Simulation summary

cubic Li6PO5I (space group F-43m, #216) / HSE06 / calculated smallest direct gap: 7.000 eV / hole mass (harmonic mean over directions): 2.893 m_e / median energy of the optical transitions: 10.65 eV
orthorhombic Ag2SiO3 (space group P2_12_12_1, #19), (001)-plane biaxial strain: +1.5% / HSE06 / calculated smallest direct gap: 2.089 eV
tetragonal AgNbWO6 (space group P-42_1m, #113) / HSE06 / calculated smallest direct gap: 3.849 eV / median energy of the optical transitions: 7.796 eV
C18H4Cl4As4S4 (space group P-1), -1.5% uniaxial strain along [001] / HSE12s+SOC / calculated smallest direct gap: 1.445 eV
monoclinic C5FeO5 (space group C2/c, #15), under 3 GPa pressure / r²SCAN0 / calculated smallest direct gap: 5.725 eV
triclinic C7H7ClO4 (space group P-1, #2) / DD-PBE0 / calculated smallest direct gap: 5.612 eV
InBN2 (space group R3m) / HSE06 / calculated smallest direct gap: 2.051 eV / hole mass (harmonic mean over directions): 0.441 m_e
tetragonal CaSnTe2 (space group P4/mmm, #123) / HSE06 (remark: doubtful) / calculated smallest direct gap: 0.482 eV